DFT results

LiHgB₂C₂ (P3̄m1, No. 164) (at p = 2 GPa) was studied in r2SCAN+D3(BJ)-ATM, where its cell volume per atom equals 10.1 Å3/atom.